Relaxed structures from a DFT study of the etch step (*Si)(*SiH)Si(OH)2 + OH(g) → Si-O-Si, with the radical bridging the two atoms whose bond has parted (OH• breaking the Si-Si chain bond; once the site has reacted with 1 H2O) on Si(110), with one H on each top Si atom

They can include metastable forms and reference structures, such as a clean host or a free molecule. Learned potentials proposed many of the starting structures, and made any amorphous part.

A slab (H27O3Si60, net moment 1 μB), relaxed in r2SCAN+rVV10 with the first 24 atoms held:
90
Lattice="11.531 0 0 0 10.8715 0 0 0 25" pbc="T T F"
H 0 0.874 6
H 3.844 0.874 6
H 7.687 0.874 6
H 1.922 3.203 6
H 5.766 3.203 6
H 9.609 3.203 6
H 0 6.309 6
H 3.844 6.309 6
H 7.687 6.309 6
H 1.922 8.639 6
H 5.766 8.639 6
H 9.609 8.639 6
Si 0 0 7.214
Si 3.844 0 7.214
Si 7.687 0 7.214
Si 1.922 4.077 7.214
Si 5.766 4.077 7.214
Si 9.609 4.077 7.214
Si 0 5.436 7.214
Si 3.844 5.436 7.214
Si 7.687 5.436 7.214
Si 1.922 9.513 7.214
Si 5.766 9.513 7.214
Si 9.609 9.513 7.214
Si 3.854 1.361 9.131
Si 7.68 1.364 9.135
Si 11.525 1.383 9.106
Si 1.931 2.712 9.119
Si 9.599 2.72 9.118
Si 0.002 6.788 9.122
Si 3.853 6.788 9.123
Si 7.684 6.786 9.136
Si 1.923 8.146 9.12
Si 9.61 8.146 9.121
Si 5.769 8.154 9.127
Si 5.763 2.736 9.176
Si 11.518 0.04 11.015
Si 1.937 4.059 11.039
Si 9.605 4.06 11.045
Si 0.009 5.401 11.02
Si 3.846 5.425 11.04
Si 5.77 9.532 11.031
Si 9.621 9.524 11.019
Si 1.902 9.572 10.986
Si 3.846 0.017 11.058
Si 7.7 0.002 11.053
Si 7.684 5.409 11.05
Si 5.774 4.054 11.165
Si 3.752 6.923 12.837
Si 7.667 6.783 12.936
Si 11.525 6.785 12.901
Si 9.608 8.119 12.893
Si 1.842 8.234 12.882
Si 5.75 8.151 12.923
Si 3.891 1.349 13.004
Si 7.727 1.288 13.025
Si 0.021 1.374 12.954
Si 1.959 2.707 12.967
Si 9.609 2.706 12.968
Si 5.846 2.687 13.138
H 4.925 4.831 14.34
Si 3.671 5.573 14.697
Si 9.652 4.135 14.826
Si 0.027 5.464 14.831
Si 9.702 9.417 14.817
Si 1.916 9.508 14.846
Si 0.01 10.862 14.845
Si 1.899 4.098 14.853
Si 5.779 9.448 14.866
Si 7.765 10.688 14.884
Si 3.863 10.802 14.882
Si 7.941 5.682 14.963
Si 6.053 3.561 15.377
H 8.378 6.752 15.909
O 6.574 5.169 16.028
H 0.016 6.333 16.047
H 3.976 6.295 15.973
H 1.884 8.579 16.019
H 9.795 8.571 16.042
H 3.843 0.746 16.134
H 11.488 0.843 16.074
H 1.904 3.304 16.112
H 9.678 3.293 16.073
H 5.757 8.526 16.05
H 7.865 0.493 16.2
H 7.937 2.549 16.168
O 4.625 3.384 16.193
O 6.99 2.606 16.327
H 5.913 5.817 16.339
H 4.673 2.718 16.886

A slab (H27O3Si60, net moment 1 μB), relaxed in r2SCAN+rVV10 with the first 24 atoms held:
90
Lattice="11.531 0 0 0 10.8715 0 0 0 25" pbc="T T F"
H 0 0.874 6
H 3.844 0.874 6
H 7.687 0.874 6
H 1.922 3.203 6
H 5.766 3.203 6
H 9.609 3.203 6
H 0 6.309 6
H 3.844 6.309 6
H 7.687 6.309 6
H 1.922 8.639 6
H 5.766 8.639 6
H 9.609 8.639 6
Si 0 0 7.214
Si 3.844 0 7.214
Si 7.687 0 7.214
Si 1.922 4.077 7.214
Si 5.766 4.077 7.214
Si 9.609 4.077 7.214
Si 0 5.436 7.214
Si 3.844 5.436 7.214
Si 7.687 5.436 7.214
Si 1.922 9.513 7.214
Si 5.766 9.513 7.214
Si 9.609 9.513 7.214
Si 3.851 1.362 9.132
Si 7.679 1.363 9.129
Si 11.525 1.378 9.108
Si 1.928 2.707 9.115
Si 9.599 2.715 9.12
Si 0.004 6.787 9.121
Si 3.851 6.786 9.12
Si 7.684 6.781 9.139
Si 1.928 8.148 9.121
Si 5.767 8.147 9.124
Si 9.611 8.136 9.111
Si 5.764 2.729 9.168
Si 11.517 0.022 11.007
Si 1.929 4.042 11.04
Si 0.008 5.388 11.005
Si 3.839 5.409 11.023
Si 7.691 5.398 11.049
Si 5.762 9.516 11.03
Si 9.62 9.514 11.001
Si 1.907 9.564 10.996
Si 7.696 10.846 11.021
Si 3.853 0.017 11.056
Si 9.609 4.043 11.054
Si 5.771 4.053 11.151
Si 3.755 6.885 12.829
Si 7.686 6.785 12.928
Si 11.529 6.769 12.882
Si 5.748 8.109 12.909
Si 9.627 8.107 12.876
Si 1.854 8.208 12.885
Si 7.736 1.243 12.993
Si 0.016 1.334 12.955
Si 3.859 1.324 13.03
Si 1.932 2.689 12.973
Si 9.611 2.666 12.972
Si 5.842 2.615 13.084
H 4.69 4.558 14.234
Si 3.593 5.495 14.65
Si 11.469 5.456 14.805
Si 9.717 9.38 14.818
Si 7.753 10.615 14.82
Si 9.631 4.035 14.88
Si 1.788 4.066 14.868
Si 5.76 9.389 14.857
Si 1.912 9.463 14.858
Si 0.015 10.835 14.856
Si 3.857 10.763 14.894
Si 8.042 5.716 14.952
Si 5.95 3.398 15.33
O 6.522 5.041 15.634
H 5.795 5.689 15.762
H 4.103 6.133 15.915
H 11.463 6.32 16.026
H 8.295 6.698 16.037
H 1.887 8.53 16.029
H 5.768 8.467 16.043
H 9.772 8.518 16.034
H 11.486 0.817 16.083
H 7.446 1.827 16.053
H 9.752 3.241 16.136
H 1.824 3.277 16.131
H 7.845 0.434 16.152
H 3.861 0.698 16.153
O 7.115 2.72 16.24
O 4.583 3.302 16.232
H 4.679 2.758 17.019

A slab (H27O3Si60, net moment 1 μB), relaxed in r2SCAN+rVV10 with the first 24 atoms held:
90
Lattice="11.531 0 0 0 10.8715 0 0 0 25" pbc="T T F"
H 0 0.874 6
H 3.844 0.874 6
H 7.687 0.874 6
H 1.922 3.203 6
H 5.766 3.203 6
H 9.609 3.203 6
H 0 6.309 6
H 3.844 6.309 6
H 7.687 6.309 6
H 1.922 8.639 6
H 5.766 8.639 6
H 9.609 8.639 6
Si 0 0 7.214
Si 3.844 0 7.214
Si 7.687 0 7.214
Si 1.922 4.077 7.214
Si 5.766 4.077 7.214
Si 9.609 4.077 7.214
Si 0 5.436 7.214
Si 3.844 5.436 7.214
Si 7.687 5.436 7.214
Si 1.922 9.513 7.214
Si 5.766 9.513 7.214
Si 9.609 9.513 7.214
Si 3.85 1.364 9.128
Si 7.681 1.358 9.138
Si 11.522 1.378 9.108
Si 1.926 2.706 9.113
Si 9.597 2.716 9.124
Si 0.002 6.786 9.122
Si 3.851 6.788 9.119
Si 7.686 6.781 9.14
Si 1.925 8.147 9.12
Si 5.77 8.148 9.125
Si 9.61 8.138 9.112
Si 5.765 2.726 9.161
Si 3.854 0.01 11.045
Si 11.513 0.024 11.008
Si 1.926 4.045 11.033
Si 0.004 5.389 11.009
Si 3.836 5.411 11.024
Si 5.77 9.519 11.031
Si 9.619 9.513 11.004
Si 1.903 9.566 10.992
Si 7.702 10.853 11.042
Si 9.606 4.04 11.065
Si 5.77 4.055 11.134
Si 7.69 5.399 11.052
Si 3.755 6.896 12.826
Si 7.678 6.785 12.931
Si 11.529 6.772 12.884
Si 5.746 8.12 12.912
Si 9.622 8.106 12.881
Si 1.851 8.215 12.883
Si 7.738 1.223 13.037
Si 0.007 1.336 12.957
Si 3.855 1.326 13.008
Si 5.844 2.607 13.043
Si 1.927 2.687 12.96
Si 9.6 2.667 12.992
H 4.717 4.584 14.211
Si 3.614 5.5 14.643
Si 1.807 4.071 14.848
Si 11.484 5.466 14.813
Si 9.696 9.375 14.823
Si 9.643 4.053 14.892
Si 5.769 9.394 14.865
Si 1.903 9.474 14.854
Si 7.751 10.637 14.912
Si 3.856 10.759 14.867
Si 11.528 10.831 14.854
Si 8.047 5.732 14.957
Si 5.974 3.396 15.268
O 6.526 5.022 15.664
H 5.799 5.668 15.807
O 7.264 2.601 15.875
H 4.114 6.121 15.921
H 11.501 6.329 16.034
H 8.26 6.716 16.05
H 1.897 8.543 16.027
H 5.717 8.461 16.042
H 9.802 8.501 16.028
H 3.844 0.714 16.127
H 11.476 0.817 16.08
H 1.886 3.273 16.109
H 9.786 3.286 16.165
H 7.823 0.384 16.259
H 4.195 2.489 16.302
O 4.757 3.273 16.354
H 7.378 2.576 16.829

A slab (H27O3Si60, net moment 1 μB), relaxed in r2SCAN+rVV10 with the first 24 atoms held:
90
Lattice="11.531 0 0 0 10.8715 0 0 0 25" pbc="T T F"
H 0 0.874 6
H 3.844 0.874 6
H 7.687 0.874 6
H 1.922 3.203 6
H 5.766 3.203 6
H 9.609 3.203 6
H 0 6.31 6
H 3.844 6.31 6
H 7.687 6.31 6
H 1.922 8.639 6
H 5.766 8.639 6
H 9.609 8.639 6
Si 0 0 7.214
Si 3.844 0 7.214
Si 7.687 0 7.214
Si 1.922 4.077 7.214
Si 5.766 4.077 7.214
Si 9.609 4.077 7.214
Si 0 5.436 7.214
Si 3.844 5.436 7.214
Si 7.687 5.436 7.214
Si 1.922 9.513 7.214
Si 5.766 9.513 7.214
Si 9.609 9.513 7.214
Si 3.855 1.365 9.129
Si 7.68 1.363 9.131
Si 11.523 1.378 9.108
Si 1.929 2.706 9.114
Si 9.598 2.716 9.123
Si 0.005 6.787 9.12
Si 3.852 6.787 9.118
Si 7.685 6.778 9.143
Si 1.928 8.148 9.12
Si 5.77 8.147 9.124
Si 9.611 8.135 9.111
Si 5.766 2.732 9.17
Si 3.86 0.016 11.048
Si 11.515 0.024 11.009
Si 1.934 4.044 11.033
Si 0.011 5.387 11.005
Si 3.843 5.412 11.02
Si 5.772 9.518 11.03
Si 9.622 9.508 11.004
Si 1.909 9.573 10.989
Si 7.707 10.848 11.025
Si 9.61 4.042 11.061
Si 7.692 5.396 11.055
Si 5.773 4.05 11.159
Si 3.752 6.903 12.815
Si 0.011 6.773 12.877
Si 7.683 6.775 12.942
Si 5.751 8.112 12.91
Si 9.63 8.097 12.878
Si 1.854 8.224 12.877
Si 7.748 1.235 13.003
Si 0.02 1.333 12.959
Si 3.871 1.33 13.015
Si 1.938 2.688 12.961
Si 9.619 2.671 12.987
Si 5.859 2.609 13.108
H 4.728 4.576 14.127
Si 3.643 5.479 14.607
Si 1.82 4.078 14.846
Si 11.5 5.471 14.804
Si 9.723 9.365 14.822
Si 7.758 10.598 14.827
Si 9.665 4.049 14.894
Si 5.761 9.387 14.861
Si 1.911 9.467 14.858
Si 0.012 10.834 14.86
Si 3.859 10.761 14.873
Si 8.035 5.702 14.974
Si 6.043 3.323 15.371
O 6.531 4.985 15.652
H 5.774 5.603 15.777
H 4.169 6.091 15.882
H 11.508 6.334 16.025
H 1.904 8.531 16.025
H 5.749 8.47 16.048
H 9.791 8.498 16.035
H 3.853 0.704 16.138
H 11.482 0.814 16.088
H 7.56 1.791 16.096
H 1.889 3.282 16.108
H 9.841 3.268 16.149
H 8.266 6.69 16.057
H 7.839 0.387 16.175
O 7.312 2.726 16.181
H 4.169 2.489 16.297
O 4.714 3.285 16.316
